Simulation summary

r²SCAN+rVV10 predicts that La3Au2As4 (C2/m) has a DOS at E_F with SOC of 0.30 per eV per atom. r2SCAN gives HfZrPt (Fmmm) a DOS at E_F with SOC of 0.87 per eV per atom and an E_coh (SOC) of 6.41 eV atom⁻¹.